## Nb3CuN [Cmcm]
DFT (r2SCAN) results
ratio of absorption cross-section to particle volume for a small sphere suspended in water at wavelengths of 400 to 700 nm: 13 μm²/μm³
ratio of absorption cross-section to particle volume for a small sphere suspended in water at wavelengths of 700 to 1350 nm: 4.2 μm²/μm³

## KY2AgSe4 [Cmcm]
r²SCAN+rVV10 results
formation enthalpy: -1.72 eV per atom

## LiScPtAl [F-43m]
DFT (r2SCAN) results
ratio of absorption cross-section to particle volume for a small sphere suspended in water at wavelengths of 400 to 700 nm: 8.8 μm²/μm³
ratio of absorption cross-section to particle volume for a small sphere suspended in water at wavelengths of 700 to 1350 nm: 12 μm²/μm³

## Y3RhPt2ZnIn2 [Amm2]
DFT (r2SCAN) results
ε_1 at 633 nm: -0.66
imaginary part of the dielectric function at 633 nm: 12

## Li2US3 [C2/m]
DFT (r2SCAN) results
average atomic basin volume of lithium from Bader analysis: 4.0 Å³
average atomic basin volume of uranium from Bader analysis: 19.1 Å³
average atomic basin volume of sulfur from Bader analysis: 31.2 Å³

## Y3RhPt2Sn3 [P-62m]
DFT (r2SCAN) results
λ_dip (reflectance): 460 nm
reflectance at the dip: 44 %

## ZrRhIrSn [F-43m]
DFT (r2SCAN) results
5s orbital population per Sn atom (occupied states): 1.3
occupied Sn 5s band center relative to the Fermi level: -9.20 eV
5p orbital population per Sn atom (occupied states): 2.8
occupied Sn 5p band center relative to the Fermi level: -4.66 eV

## TlBa2Cu2CmO7 [Pmm2]
r²SCAN+U results
d_NN(Cu–O): 1.95 Å
d_NN(Tl–O): 2.11 Å
closest curium–oxygen separation: 2.46 Å
d_NN(Ba–O): 2.63 Å

## MnSb2Te4 [C2/m]
r²SCAN+rVV10 results
Te 5s-band center vs. VBM (occupied states): -11.21 eV
5p orbital population per Te atom (occupied states): 4.4
Te 5p-band center vs. VBM (occupied states): -2.75 eV

## KCaMnBr5 [C2/c]
r²SCAN+U+rVV10 results
average atomic basin volume of potassium from Bader analysis: 23.4 Å³
average atomic basin volume of calcium from Bader analysis: 13.8 Å³
average atomic basin volume of manganese from Bader analysis: 15.2 Å³
average atomic basin volume of bromine from Bader analysis: 43.2 Å³

## BaAg2GeSeS3 [P1]
r²SCAN+rVV10 results
4p orbital population per Ge atom (occupied states): 2.2
4p orbital population per Se atom (occupied states): 4.8
Se 4p-band center vs. VBM (occupied states): -3.39 eV
3p orbital population per S atom (occupied states): 4.9
S 3p-band center vs. VBM (occupied states): -3.73 eV

## Sc2S3 [R-3]
DFT (r2SCAN) results
average atomic basin volume of scandium from Bader analysis: 10.1 Å³
average atomic basin volume of sulfur from Bader analysis: 29.5 Å³

## Sr2Pa2O5Se2 [I4/mmm]
r²SCAN shifted to the HSE06 gap results
long-wavelength index of refraction: 2.12
ion-clamped dielectric constant: 4.51
n(589 nm): 2.21
long-wavelength birefringence: 0.149
refractive-index anisotropy at 589 nm: 0.201
reciprocal dispersive power: 17

## VCrFeGe [F-43m]
r²SCAN with spin–orbit coupling results
orbital magnetic moment of vanadium with spins along the a axis: -0.008 μ_B
orbital magnetic moment of chromium with spins along the a axis: 0.007 μ_B
orbital magnetic moment of iron with spins along the a axis: 0.022 μ_B

## Sn2AsP [R-3m]
DFT (r2SCAN) results
elastic constant C11: 135 GPa
elastic constant C12: 42.4 GPa
elastic constant C13: 52.6 GPa
elastic constant C33: 125 GPa
elastic constant C44: 56.4 GPa
elastic constant C14: 14.3 GPa

## Tl2Zn2CrSe4 [C2/m]
hybrid DFT (HSE06) results
calculated smallest valence-to-conduction band separation at the same k-point: 2.12 eV
calculated band-gap energy (incl. SOC): 1.46 eV

## CaPd2Ga2 [P4/nmm]
DFT (r2SCAN) results
volume per atom: 18.7 Å³/atom

## CaMg4Rh [Pmma]
DFT (r2SCAN) results
λ_dip (reflectance): 560 nm
reflectance at the dip: 57 %

## Cs3BaSr2Br9 [P-3m1]
r²SCAN+rVV10 results
energy offset between the first and second valence bands: 0.00 eV

## C32H16Cl2N8Sn [P-1]
hybrid DFT (HSE06) results
calculated band gap: 1.30 eV

## MgAu2Zn2 [I4/mmm]
DFT (r2SCAN) results
Drude plasma frequency: 6.92 eV
rms Fermi velocity ⟨v_F²⟩^(1/2): 10.9 ×10⁵ m/s
resistivity–mean free path product (ρλ): 11.6 ×10⁻¹⁶ Ω m²
smallest principal plasma frequency: 6.71 eV
Drude plasma energy (maximum over directions): 7.32 eV
product of bulk resistivity and mean free path (ρ_0λ) along the optimal axis: 9.76 ×10⁻¹⁶ Ω m²

## BiMg30MnO32 [P4/mmm]
r²SCAN+U results
principal component of the electric field gradient at the bismuth site: -164 ×10²¹ V/m²
Bi quadrupolar asymmetry parameter η_Q: 0.00
magnitude of C_Q(Bi): 1673 MHz
Bi NQR frequency ν_NQR (highest line): 279 MHz
principal component of the electric field gradient at the manganese site: 2.10 ×10²¹ V/m²
Mn quadrupolar asymmetry parameter η_Q: 0.00

## CaLaRhGa [Amm2]
DFT (r2SCAN) results
elastic constant C44: 26.5 GPa
elastic constant C55: 19.3 GPa
elastic constant C66: 31.3 GPa

## Mg2NiCuGe2 [Ibam]
DFT (r2SCAN) results
3d orbital population per Ni atom (occupied states): 8.9
occupied Ni 3d band center relative to the Fermi level: -2.06 eV
3d orbital population per Cu atom (occupied states): 9.7
occupied Cu 3d band center relative to the Fermi level: -3.59 eV
4s orbital population per Ge atom (occupied states): 1.6
occupied Ge 4s band center relative to the Fermi level: -8.97 eV